First-principles data

Cd₂ZnS₃ [#156], point defect P_{S} (site 6 of 6), with 16.7% phosphorus by DFT-LDA (remark: doubtful) -> total magnetic moment per cell 0.162 Bohr magnetons, largest local spin magnetic moment μ_spin 0.138 Bohr magnetons
Na₂ZnHfO₄ [#12], point defect La_{Hf}, with 16.7% lanthanum by B3LYP (remark: doubtful) -> total magnetic moment per cell 0.500 Bohr magnetons, largest local spin magnetic moment μ_spin 0.056 Bohr magnetons
Al₈Te₄SeS₃, neutral point defect V_{Al} (site 3 of 4) in a sheet, periodic cell with 32 atoms by DFT-LDA (remark: doubtful) -> total magnetic moment per cell 0.329 Bohr magnetons, largest local spin magnetic moment μ_spin 0.047 Bohr magnetons
In3GaO6 [R3], W substituting for In (site 3 of 3), 1 in 12 by GGA-PBE (remark: doubtful: the moment doesn't fit the electron count, so bands are partly filled on this k-mesh) -> total magnetic moment per cell 1.428 Bohr magnetons, largest local spin magnetic moment μ_spin 0.887 Bohr magnetons
BiSbTe₃, neutral point defect V_{Bi} in a sheet, periodic cell with 20 atoms by HSEsol (remark: doubtful: a missing or small moment may come from starting with too little spin, or none) -> total magnetic moment per cell 0.000 Bohr magnetons, largest local spin magnetic moment μ_spin 0.000 Bohr magnetons
GeBi4Te7 [P-3m1], neutral Bi vacancy (site 2 of 2), 36-atom cell by vdW-DF-cx (remark: doubtful: the moment doesn't fit the electron count, so bands are partly filled on this k-mesh) -> total magnetic moment per cell 1.384 Bohr magnetons, largest local spin magnetic moment μ_spin 0.313 Bohr magnetons
Mg3MnTe4 [P-4m2], neutral Mn interstitial, 32-atom cell by DFT-LDA (remark: doubtful: the moment doesn't fit the electron count, so bands are partly filled on this k-mesh) -> total magnetic moment per cell 3.965 Bohr magnetons, largest local spin magnetic moment μ_spin 3.821 Bohr magnetons
Mg₃SSe₂ [#164], point defect Al_{Mg} (next to 6 Se), with 16.7% aluminum by GGA-PBEsol (remark: doubtful) -> total magnetic moment per cell 0.089 Bohr magnetons, largest local spin magnetic moment μ_spin 0.019 Bohr magnetons
rock salt rubidium hydride, neutral point defect V_{H}, periodic cell with 32 atoms by GGA-PBEsol -> total magnetic moment per cell 1 Bohr magnetons, largest local spin magnetic moment μ_spin 0.015 Bohr magnetons
In₂GaAl₃N₆ [#8], neutral point defect V_{N} (next to 2 Al, 1 Ga and 1 In), periodic cell with 36 atoms by GGA-PBEsol (remark: doubtful) -> total magnetic moment per cell 0.128 Bohr magnetons, largest local spin magnetic moment μ_spin 0.004 Bohr magnetons
Ga₄Al₃As₇ [#8], neutral point defect V_{Al} (site 1 of 3), periodic cell with 42 atoms by PBEsol+D3(BJ) (remark: doubtful) -> total magnetic moment per cell 0.003 Bohr magnetons, largest local spin magnetic moment μ_spin 0.000 Bohr magnetons
HfZrBr8 [P2], Te substituting for Br (site 2 of 4), 1 in 32 by r2SCAN+D3(BJ) -> total magnetic moment per cell 1 Bohr magnetons, largest local spin magnetic moment μ_spin 0.421 Bohr magnetons